Calculations on Cu2CdPbTe4 (copper cadmium lead telluride) [Fmm2, #42] with MS0 yield a density of states N(E) averaged over approximately E_F ± 0.4 eV of 0.306 states/eV per atom.

Calculations on neutral antisite rhodium on the tin sublattice (site 1 of 3) in Ba2RhIr3Sn4 intermetallic [P-4m2, #115] (supercell size: 30 atoms) with DFT-PBEsol yield a density of states N(E) averaged over approximately E_F ± 0.4 eV of 0.653 states/eV per atom.

With DFT (r2SCAN), we obtain for IrRh2Co4 [C2/m] a density of states N(E) averaged over approximately E_F ± 0.4 eV of 0.996 states/eV per atom, an electron spin polarization in an energy window around E_F of -50.48 % and a maximum site-projected spin moment of 2.052 Bohr magnetons.

With hybrid DFT (HSE06), we obtain for Pd3Au4Cu intermetallic [C2/m, #12] (remark: doubtful: the average over energy may be far from the value at the Fermi level itself, and can even change the other way) a density of states N(E) averaged over approximately E_F ± 0.4 eV of 0.256 states/eV per atom.

Calculations on neutral antisite antimony on the arsenic sublattice in In4N2AsSb [Pmm2, #25] (supercell size: 32 atoms) with PBEsol+D3 yield a density of states N(E) averaged over approximately E_F ± 0.4 eV of 0.284 states/eV per atom.

Calculations on ZrTi2N3 (zirconium titanium nitride) [P-3m1, #164] with HSE12 yield a density of states N(E) averaged over approximately E_F ± 0.4 eV of 0.285 states/eV per atom.

With DFT (r2SCAN), we obtain for gold substituting for palladium (site 3 of 5) in cabriite (Pd2CuSn) (doped with 6.25% gold) a density of states N(E) averaged over approximately E_F ± 0.4 eV of 0.449 states/eV per atom.

With DFT-PBEsol, we obtain for tantalum substituting for titanium (3-fold site) in Ti8C5 (titanium carbide) [R-3m, #166] (1 in every 16 substituted) a density of states N(E) averaged over approximately E_F ± 0.4 eV of 0.459 states/eV per atom.

With DFT (r2SCAN), we obtain for Rh substituting for Co (next to 11 Co and 1 Cr) in CrCo8 [I4/mmm] (1 in 24) (remark: doubtful: the cells may be in different spin or electronic states, so their differences needn't come from the stated change) a density of states N(E) averaged over approximately E_F ± 0.4 eV of 0.892 states/eV per atom, an electron spin polarization in an energy window around E_F of -49.63 %, a net spin magnetization integrated over the cell of 37.53 Bohr magnetons and a maximum site-projected spin moment of 2.946 Bohr magnetons.

With hybrid DFT (HSE06), we obtain for Hf2ZnC (hafnium zinc carbide) [P63/mmc, #194] a density of states N(E) averaged over approximately E_F ± 0.4 eV of 0.403 states/eV per atom.

With hybrid DFT (HSE06), we obtain for cobalt substituting for platinum in RuPt2Al4 intermetallic [R-3m, #166] (1 in every 8 substituted) a density of states N(E) averaged over approximately E_F ± 0.4 eV of 0.287 states/eV per atom.

With DFT (LDA), we obtain for Co substituting for Cu in MgHfCu4 [F-43m] (1 in 16) a density of states N(E) averaged over approximately E_F ± 0.4 eV of 0.503 states/eV per atom.